Calculated properties

AlB3N4 (space group #187), at 1.5 GPa by r²SCAN+D4 -> computed minimum direct band gap 2.899 eV
BeCo2O4 (space group #227) by PBE+U -> unit-cell edge length a 7.730 Å
BaSr2Ti3O9 (space group #65), -1% biaxial strain in the (001) plane by GGA-PBEsol -> unit-cell edge length a 5.503 Å, lattice parameter b 16.48 Å, lattice parameter c 3.951 Å, calculated density 5.561 g/cm^3, avg. NN distance r_NN 2.101 Å, shortest bond length from Ba to its first coordination sphere 2.751 Å
Na3AlCSe (space group #46), +1% biaxial strain in the (001) plane by MACE-MPA-0 (machine-learned potential) -> total energy per atom referenced to zero strain 0.666 meV/atom, half-trace of the in-plane stress tensor (compression negative) 0.496 GPa
Ge3Si5 (space group #38), +1% biaxial strain in the (100) plane by GFN1-xTB (tight binding) (remark: without LO-TO splitting) -> top zone-centre optical mode 426 cm^-1
NbSe2 (niobium diselenide), two-dimensional structure by RPBE (remark: without LO-TO splitting) -> top zone-centre optical mode 279 cm^-1
Zr2Mo2C3Si (space group P63mc), +1.5% uniaxial strain along [1-100], other dimensions held by r²SCAN -> DOS within ~0.4 eV of E_F 0.366 states/eV per atom, total energy per atom referenced to zero strain 3.472 meV/atom, uniaxial normal stress (compression negative) 5.613 GPa
Hf2PtCu (space group P4/mmm) by GGA-PBE (remark: without LO-TO splitting) -> top zone-centre optical mode 155 cm^-1
VW2MoS8 (space group P3m1) by PBE+D3(BJ) -> unit-cell edge length a 3.149 Å, lattice parameter c 23.93 Å, calculated density 6.228 g/cm^3, avg. NN distance r_NN 2.388 Å, shortest bond length from S to its first coordination sphere 2.344 Å, maximum distance from S to its first-shell neighbors 2.406 Å
CaCN2 (space group R-3m), +2.4% uniaxial strain along [11-20] by GGA-PBE -> lattice parameter c 14.81 Å, calculated density 2.209 g/cm^3, avg. NN distance r_NN 1.547 Å, shortest bond length from C to its first coordination sphere 1.237 Å, maximum distance from C to its first-shell neighbors 1.237 Å, avg. transverse strain ε_T -0.555 % [experiment: unstrained CaCN2 (CsCl2I type, R-3m): a = 3.67, c = 14.85 Å; unstrained CaCN2 (R-3m): density 2.29 g/cm³ (given as specific gravity)]
InScN2 (space group #115), -0.5% biaxial strain in the (001) plane by GGA-PBEsol -> strain perpendicular to the (001) plane 0.726 %
CSi7 (space group #160) by GGA-PBEsol -> mean atomic volume 17.5 Å³/atom